Calculated properties

At the DFT-PBE level, Ta<sub>2</sub>Fe<sub>3</sub>Co (P6<sub>3</sub>/mmc) shows a density of 12.61 g/cm3, an E<sub>hull</sub> (compound itself excluded from the hull) of 4 meV per atom, a cohesive energy per atom of 6.23 eV/atom and a density of states at the Fermi energy of 1.32 per eV per atom.
According to r²SCAN+rVV10, Mn2CrHf2N5 (R-3m) has a density of 8.52 g/cm3, an E<sub>hull</sub> (compound itself excluded from the hull) of 44 meV per atom and a cohesive energy per atom of 6.07 eV/atom.
At the DFT-r2SCAN level, Ra<sub>2</sub>BaUO<sub>6</sub> (Fm-3m) shows a density of 7.84 g/cm3, an E<sub>hull</sub> (compound itself excluded from the hull) of 64 meV per atom and a cohesive energy per atom of 5.90 eV/atom.
According to DFT-PBE, UB (C2/m) has a density of 15.57 g/cm3, an E<sub>hull</sub> (compound itself excluded from the hull) of 47 meV per atom, a cohesive energy per atom of 6.66 eV/atom and a density of states at the Fermi energy of 1.01 per eV per atom.